Calculated properties

Q: What does vdW-DF-cx give for a sheet of 2H-tungsten ditelluride [P6_3/mmc] (2-layer-thick film)?
A: The cleavage energy is 0.41 J m-2.

Q: What does DFT-LDA give for a sheet of InGaSeTe [P3m1] (1 layer)?
A: The cleavage energy is 0.05 J m-2.

Task: estimate the PBE+D3(BJ) result for a sheet of TiSnS2Se2 [Cm] (3-layer-thick film).
Answer: cleavage energy 0.38 J m-2

Task: estimate the MACE-MPA-0+D3(BJ) (machine-learned potential) result for a sheet of W2MoS3Se3 [Cm] (2-layer-thick film).
Answer: cleavage energy 0.52 J m-2

Task: estimate the DFT-LDA result for a sheet of SnBiInTe4 [R3m] (number of layers: 1).
Answer: cleavage energy 0.37 J m-2

Q: What does PBE+D3(BJ) give for a sheet of scandium chloride (ScCl3) [R-3] (2-layer-thick film)?
A: The cleavage energy is 0.19 J m-2.

Q: What does WC give for a sheet of TaS2 [R-3m] (1 layer) (remark: doubtful: it includes the strain energy of another functional's geometry)?
A: The cleavage energy is 0.15 J m-2.

Task: estimate the PBE+D3(BJ) result for a sheet of BVCGe [R3m] (2-layer-thick film).
Answer: cleavage energy 0.70 J m-2

Q: What does rev-vdW-DF2 give for a sheet of lead bromide (PbBr2) [P6_3mc] (2-layer-thick film)?
A: The cleavage energy is 0.18 J m-2.

Q: What does PBE+D3(BJ) give for a sheet of VSnS4 [C2/m] (number of layers: 1)?
A: The cleavage energy is 0.43 J m-2.

Task: estimate the PET-OMat-S+D3(BJ) (machine-learned potential) result for a sheet of Sb2Se3 [Pnma] (1 layer).
Answer: cleavage energy 0.53 J m-2

Q: What does rev-vdW-DF2 give for a sheet of SnGeSe2 [Pmc2_1] (3-layer-thick film) (remark: doubtful)?
A: The cleavage energy is 0.52 J m-2.